Computed values

Q: What does LC-ωPBE give for In substituting for V in CaV2O6 (space group C2/m) (1 in 6)?
A: The calculated ε(lowest unoccupied) − ε(highest occupied) is 7.898 eV, the net spin magnetic moment per cell is 2 Bohr magnetons and the maximum local spin moment is 0.869 Bohr magnetons.

Task: estimate the DFT-LDA result for the Se(Te) defect in ScSbTe (space group I4/mmm) (1/10 substitution).
Answer: calculated ε(lowest unoccupied) − ε(highest occupied) 0.000 eV

Q: What does rVV10 give for the Sb(S) defect in SnSSe (space group P63mc) (1/8 substitution) (remark: doubtful: it relaxed to a cell whose proportions differ from the given one's by over 8%)?
A: The calculated ε(lowest unoccupied) − ε(highest occupied) is 0.000 eV.

Task: estimate the HSE06 hybrid DFT result for Cr substituting for Zn in ilmenite-type ZnGeO3 (space group R-3) (1 in 8).
Answer: calculated ε(lowest unoccupied) − ε(highest occupied) 0.817 eV, net spin magnetic moment per cell 4 Bohr magnetons and maximum local spin moment 3.652 Bohr magnetons